Simulation summary

ordered Ga<sub>0.75</sub>Al<sub>0.25</sub>P (P-43m), Ga-site As, an ordered alloy, in the growth that favours it most, with chemical potentials relative to the elements of 0 eV for As and -1.05 eV for Ga
functional: r²SCAN with HSE06 band edges
remark: not checked against measurements
formation energy with Fermi level at valence band top (charge +2): -0.10 eV
formation energy with Fermi level at valence band top (charge +1): 0.62 eV
formation energy with Fermi level at valence band top (charge 0): 1.82 eV
formation energy with Fermi level at valence band top (charge -2): 6.43 eV
formation energy with Fermi level in mid gap: 1.77 eV

additional Ar atom in a-TiN, mean over cells, without zero-point energy
functional: PBEsol on rescaled r²SCAN geometries
remark: not checked against measurements; the glass itself settled at a site, which makes this unsure; a most stable site has a host atom moved to another place, and a lower one may have been missed; leaves out a cell with no converged saddle; for H in metallic glasses such barriers are mostly above the measured ones; a learned potential made the glass
activation energy of diffusion: 5.07 eV

α-AlF<sub>3</sub> (11-20) surface, reaction Al(NMe2)* + F* + HNMe2(g) → Al(NMe2)2* + HF(g) at a top Al atom (originally bonded to 5 F), 1.39 nm² cell
functional: HSE06-D3(BJ)//r²SCAN+rVV10
remark: not checked against measurements; a state may be metastable
reaction energy of the ligand's uptake: 0.98 eV

SiC (F-43m), P_C at the perfect screw dislocation, Burgers vector 1/2⟨110⟩, line along ⟨110⟩, core structure: glide set, reconstructed with a double period, one defect per 12.3 Å of line
functional: r²SCAN
remark: this method missed its lab check in Si
binding energy to the dislocation (positive if they attract, charge +1): 1.43 eV

a-Ga-Zn-O (cation ratio Ga:Zn = 5:1), O atom (bonded to 3 Ga at 1.85 to 2.06 Å) (the higher in coupling of 2 such), defect-free, quenched sample 6
functional: LAK on r²SCAN geometries
remark: such values missed their lab check; a learned potential made the glass
quadrupole coupling C_Q of ¹⁷O: 5.62 MHz

am-Ga<sub>2</sub>O<sub>3</sub>, H that isn't a hydroxyl's at an O vacancy holding one H (charge 0; with one electron trapped on metals)
functional: HSE06 on r²SCAN geometries
remark: not checked against measurements; a learned potential made the glass; such forms are almost never the stable ones; some sites may ionize in a larger cell
isotropic ¹H hyperfine coupling (mean over 33 sites): 60 MHz
isotropic ¹H hyperfine coupling (lowest of 33 sites): -40 MHz
isotropic ¹H hyperfine coupling (highest of 33 sites): 299 MHz
scatter (1σ) of the isotropic ¹H hyperfine coupling (over 33 sites): 77 MHz
isotropic ¹H hyperfine coupling (mean over the 11 sites where it's bonded to 1 Ga): 78 MHz
isotropic ¹H hyperfine coupling (mean over the 19 sites where it's bonded to 2 Ga): 46 MHz

zinc-blende ZnSe (F-43m), vacancy on the Se sublattice, net spin 0 μB at charge +2 and 1 μB at charge +1
functional: DD-r²SCAN
remark: one charge is never the lowest (negative U); such values missed their lab check
vertical photoionization energy (electron release from charge +1): 1.85 eV
vertical emission energy if radiative (hole capture at charge +1): 0.96 eV

m-ZrO<sub>2</sub>, pair made of O-site N and Zr-site Ti, in its lowest form at each charge
functional: HSE
remark: its two charges lie on unlike sites or axes; not checked against measurements
transition level above valence band (+2/-1): 2.03 eV
pressure coefficient of the transition level's height above the valence band (+2/-1): -2 meV/GPa
pressure coefficient of the transition level's depth below the conduction band (+2/-1): -1 meV/GPa

CH<sub>3</sub>C(O)O* + O* → CH<sub>2</sub>C(O)O* + OH* on Rh(100)
functional: r²SCAN+rVV10//rev-vdW-DF2
remark: the same calculation in rev-vdW-DF2 missed its lab check
activation barrier from the separately adsorbed reactants: 0.92 eV

Hf<sub>0.5</sub>Zr<sub>0.5</sub>O<sub>2</sub>:Ga (Pca2₁, 12.5% cation-site substitution, 3.12% of O sites vacant for charge balance), (001) film at -2% biaxial strain, one quasi-random Hf14Zr14Ga4O62 cell, uniform polarization reversal through the tetragonal structure
functional: r²SCAN+rVV10
remark: the tetragonal structure is distorted
volume per cation site (at the transition state): 32.39 Å³
calculated band gap (at the transition state): 3.35 eV

the aqueous oxidation of the Si-H bond of Si(OSiH3)2(SiH3)-H (a cluster model of silicon's native oxide) by peracetic acid with HF, 3 further explicit waters, etchant at 1 mol/L, its parts already together, multistep oxidation
functional: ωB97M-V/SMD//B3LYP-D4
remark: this method missed its lab check
Gibbs energy of the reactant complex relative to the separated reactants (25 °C): 27.6 kJ/mol
Gibbs energy of the first transition state relative to the separated reactants (Si-O forms and H transfer, 25 °C): 66.4 kJ/mol
Gibbs energy of the intermediate relative to the separated reactants (adduct, 25 °C): 64.9 kJ/mol
Gibbs energy of the second transition state relative to the separated reactants (H-O forms, Si-H breaks, O-O breaks and 2 H transfers, 25 °C): 105.0 kJ/mol
Gibbs energy of the product complex relative to the separated reactants (25 °C): -437.8 kJ/mol

hydroxylated anatase TiO<sub>2</sub>(001) surface (4.7 terminal OH/nm²), C atom (in C11H19O2Ti; bonded to 3 H and C; 2.1 Å above the adsorbate-free surface's top heavy atom; one of 2 alike) of the adsorbed product of the step O-Ti(C5Me5)(OMe)2* + H2O → O-Ti(C5Me5)(OH)(OMe)* + MeOH (earlier: Ti(C5Me5)(OMe)3 binds at O-H and loses OMe as MeOH), coverage 0.78 per nm²
functional: PBEsol ΔSCF on r²SCAN+rVV10 geometries
remark: not checked against measurements; the real surface's full reconstruction is left out; the product may have lower forms
core-level C 1s binding-energy shift (relative to C bonded to 3 H and C in gaseous Ti(C5Me5)(OMe)3): 0.11 eV